Computed values

| Compound | Space group | Method | Result |
|---|---|---|---|
| rhombohedral ClF₂K | R3̄m | r²SCAN | V/N 22.9 Å³/atom |
| Pd2Au2Al | I4/mmm | PBEsol | elastic constant C33 194.0 GPa; elastic constant C44 69.13 GPa; orientationally averaged unscreened plasma frequency 6.483 eV; in-plane Drude plasma frequency 6.425 eV; ωp ∥ c 6.599 eV; mean ρ0 × λ over crystal directions 11.22 10⁻¹⁶ Ω m² |